Computed values

When zinc at the gallium position (site 1 of 2) in ordered In0.5Ga0.5Se (P3m1) (1-in-8 replacement) is calculated with TASK (remark: doubtful: the moment doesn't fit the electron count, so bands are partly filled on this k-mesh), the net magnetic moment of the simulation cell (spin only) is 0.556 μB and the max. atomic spin moment ms is 0.026 μB.